First-principles data

Q: What does DFT (PBEsol) give for Pb3SnS4 (space group P4/mmm)?
A: The computed band gap is 0.00 eV.

Task: estimate the r2SCAN meta-GGA result for Ta2NbSi6 (space group C222) (+2.4% uniaxial strain along [010]).
Answer: computed band gap 0.00 eV

Task: estimate the PBE+rVV10L result for HfZrTi<sub>2</sub>Si<sub>4</sub> (hafnium zirconium titanium silicide) (space group Pmmm).
Answer: computed band gap 0.00 eV

Task: estimate the HSE06 hybrid DFT result for orthorhombic silicon(IV) sulfide (uniaxial strain ∥ [010]: -1.5%).
Answer: computed band gap 3.76 eV

Task: estimate the vdW-DF-cx result for HfTaTi2Si4 (space group Pmm2) (at 3 GPa).
Answer: computed band gap 0.00 eV

Q: What does DFT (PBEsol) give for intermetallic Nb<sub>2</sub>RuCu (space group P4/mmm) (uniaxial strain ∥ [001]: -2%)?
A: The computed band gap is 0.00 eV.

Task: estimate the DFT (PBE) result for intermetallic Au<sub>2</sub>In<sub>3</sub>Bi (space group R3m).
Answer: computed band gap 0.00 eV

Task: estimate the HSE06 hybrid DFT result for CdHgZn<sub>2</sub>S<sub>4</sub> (cadmium mercury zinc sulfide) (space group P3m1) (-2% isotropic strain within the (0001) plane).
Answer: computed band gap 1.63 eV